DFT results

compound	symmetry	functional	states at the Fermi level per eV per atom of its element (Ni 3d)	states at the Fermi level per eV per atom of its element (Al 3p)
NiAl	C2/m, no. 12	DFT-r2SCAN	0.41	0.23